ordered Ga0.75Al0.25N (11-20) surface (space group R3m), d_slab = 4.7 Å / LDA (remark: doubtful: it includes the strain energy of another functional's geometry) / specific surface energy: 2.3 J/m^2